1. Sn$_2$CGe (P6$_3$mc), +2% biaxial (0001) strain at constant perpendicular cell length: GGA-PBEsol D(E) averaged from about 0.2 eV below to about 0.2 eV above E$_F$ 0.194 states/eV per atom, E$_{strained}$ − E$_{unstrained}$ 8.296 meV per atom, average in-plane stress (tensile positive) 2.988 GPa
2. Co2CuAl3 (C2/m), -3.6% biaxial strain in the (001) plane: r²SCAN D(E) averaged from about 0.2 eV below to about 0.2 eV above E$_F$ 0.568 states/eV per atom, spin polarization near E$_F$ -36.80 %, largest on-site spin moment 1.103 Bohr magnetons
3. Cu3Au-type Ni$_3$Pt: rSCAN D(E) averaged from about 0.2 eV below to about 0.2 eV above E$_F$ 1.264 states/eV per atom, average Fermi velocity 2.904 10⁵ m/s, spin polarization near E$_F$ -75.70 %, largest on-site spin moment 0.837 Bohr magnetons
4. Cu$_2$TlSe$_2$ (I4/mmm), +3% strain applied along the [100] axis: r²SCAN D(E) averaged from about 0.2 eV below to about 0.2 eV above E$_F$ 0.509 states/eV per atom, E$_{strained}$ − E$_{unstrained}$ 3.605 meV per atom, axial stress under uniaxial loading (tensile positive) 1.838 GPa
5. PtCo3SnS2 (R-3m): DFT-LDA (remark: doubtful) D(E) averaged from about 0.2 eV below to about 0.2 eV above E$_F$ 0.952 states/eV per atom, spin polarization near E$_F$ 3.98 %
6. PtAl2 (I4/mmm), on the lattice of CoAl2: PBE+SOC D(E) averaged from about 0.2 eV below to about 0.2 eV above E$_F$ 0.352 states/eV per atom, average Fermi velocity 6.160 10⁵ m/s
7. Hf$_3$Ru$_3$As$_2$P (P$\bar{6}$), ε$_{biax}$ = +3% in the (11$\bar{2}$0) plane: GGA-PBEsol D(E) averaged from about 0.2 eV below to about 0.2 eV above E$_F$ 0.540 states/eV per atom, average in-plane stress (tensile positive) 9.860 GPa
8. Ga$_3$N$_2$Sb (P3m1), ε$_{biax}$ = +1.5% in the (0001) plane: LDA+SOC (remark: doubtful: the k-mesh, or the interpolation on it, may be too coarse) D(E) averaged from about 0.2 eV below to about 0.2 eV above E$_F$ 0.188 states/eV per atom
9. RuSn2 (I4/mcm), at 20 GPa: WC D(E) averaged from about 0.2 eV below to about 0.2 eV above E$_F$ 0.562 states/eV per atom
10. MoIr (R$\bar{3}$m), ε$_{biax}$ = +3% in the (0001) plane: GGA-PBEsol D(E) averaged from about 0.2 eV below to about 0.2 eV above E$_F$ 0.830 states/eV per atom, average Fermi velocity 6.128 10⁵ m/s, E$_{strained}$ − E$_{unstrained}$ 50.83 meV per atom, average in-plane stress (tensile positive) 17.95 GPa
11. Fe$_6$PtNi (P4/mmm), -0.5% strain applied along the [100] axis: GGA-PBE D(E) averaged from about 0.2 eV below to about 0.2 eV above E$_F$ 0.847 states/eV per atom, spin polarization near E$_F$ -60.02 %, largest on-site spin moment 2.829 Bohr magnetons
12. MoRu (P$\bar{6}$m2), 5 GPa: rSCAN D(E) averaged from about 0.2 eV below to about 0.2 eV above E$_F$ 0.826 states/eV per atom, average Fermi velocity 5.387 10⁵ m/s
13. TiNbV$_2$N$_4$ (P3m1), ε$_{biax}$ = -4.5% in the (0001) plane: WC D(E) averaged from about 0.2 eV below to about 0.2 eV above E$_F$ 0.574 states/eV per atom
14. PtPd$_2$NiSi$_4$ (Pm), +2.25% strain applied along the [010] axis: GGA-PBEsol D(E) averaged from about 0.2 eV below to about 0.2 eV above E$_F$ 0.282 states/eV per atom
15. WNi2Al (Fm-3m), on the lattice of TiNi2Al: GGA-PBE D(E) averaged from about 0.2 eV below to about 0.2 eV above E$_F$ 0.661 states/eV per atom, average Fermi velocity 3.846 10⁵ m/s, largest on-site spin moment 0.000 Bohr magnetons
16. Fe3CoPd3 (Cm), on the lattice of Fe3CoNi3: DFT-LDA D(E) averaged from about 0.2 eV below to about 0.2 eV above E$_F$ 1.420 states/eV per atom, spin polarization near E$_F$ 11.11 %, largest on-site spin moment 2.187 Bohr magnetons